When La6Al2CN in Fm-3m is calculated with r2SCAN meta-GGA, the shear modulus is 42.9 GPa and the Young's modulus is 105 GPa.
When GdAuSi in P-6m2 is calculated with r2SCAN meta-GGA, the shear modulus is 50 GPa and the Young's modulus is 128 GPa.
We ran r2SCAN meta-GGA on YCo2B6 in Immm and found that its shear modulus is 151 GPa and its Young's modulus is 375 GPa.
When CsUO3Br in P21/m is calculated with r2SCAN meta-GGA, the shear modulus is 13 GPa and the Young's modulus is 33 GPa.
We ran r2SCAN meta-GGA on NiCoTe2 in P-3m1 and found that its shear modulus is 37.9 GPa and its Young's modulus is 96 GPa.
Experiment gives Ni2SiO4 (Fd-3m) a shear modulus of 106 GPa (spinel, single crystal, 298 K). We ran DFT (PBE) on Ni2SiO4 in Fd-3m and found that its shear modulus is 87 GPa and its Young's modulus is 227 GPa.
When rock-salt ytterbium monoxide is calculated with r2SCAN meta-GGA, the shear modulus is 96 GPa and the Young's modulus is 231 GPa.
When Ti2RuAu2 in I4/mmm (without spin polarization) is calculated with r2SCAN meta-GGA, the shear modulus is 44 GPa and the Young's modulus is 122 GPa.
When CrTiV3N5 in Imm2 is calculated with DFT (PBE), the shear modulus is 249 GPa and the Young's modulus is 594 GPa.
When Ti7Pt2B10 in Cmmm is calculated with DFT (PBE), the shear modulus is 182.7 GPa and the Young's modulus is 435 GPa.
When VRe3B2 in Fmm2 is calculated with r2SCAN meta-GGA, the shear modulus is 178 GPa and the Young's modulus is 461 GPa.
We ran r2SCAN meta-GGA on ScZrTaB6 in P-6m2 and found that its shear modulus is 248 GPa and its Young's modulus is 560 GPa.